DFT results

crystal	system	method	remark	net growth per cycle of molybdenum at a deposition temperature of 200 °C [atoms/nm²]	net growth per cycle of molybdenum at a deposition temperature of 300 °C [atoms/nm²]	net growth per cycle of molybdenum at a deposition temperature of 400 °C [atoms/nm²]
thermal ALD Mo on Mo(110), pulse sequence Mo(CO)₆ → NH₃ → H₂	doses: 10 Pa for 2 s then 100 Pa for 10 s then 100 Pa for 10 s, with 5 s purges	a mean-field microkinetic model on r2SCAN+rVV10//rev-vdW-DF2 (worse than guessing on published processes)	this model missed its lab check; the model has no sink for the precursor's carbon, so any that stays limits growth; saturation is unsure, as dense layers rebuild the surface; unlimited, CVD-like growth from an endless supply of gas, with solid C favoured	3.9	950	54000